Simulation summary

Crystal	System	Method	Remark	Result
hydroxylated monoclinic ZrO2(-111), with 4.5 bridging OH per nm²	reaction Ru(dmbd)(CO)3 → Ru(dmbd)(CO)2* + CO (Ru(dmbd)(CO)3 = tricarbonyl(2,3-dimethylbutadiene)ruthenium), 1.33 nm² cell	r²SCAN+rVV10	-	Ru–O separation at the saddle point for the bond that forms 2.66 Å; Ru–C separation at the saddle point for the bond that breaks 2.54 Å; lower bound on ν_imag of the transition state 115 cm⁻¹; ΔZPE‡ relative to the separated reactants -0.01 eV
bare W(110)	reaction RuO4 → RuO3* + O* (dissociative adsorption), 1.13 nm² cell	r²SCAN+rVV10	a structure isn't fully relaxed; other bonds change too; the saddle covers only a later part of the step	transition-state interatomic distance of the Ru–O bond broken in the reaction 2.61 Å; lower bound on the magnitude of the imaginary frequency at the transition state 148 cm⁻¹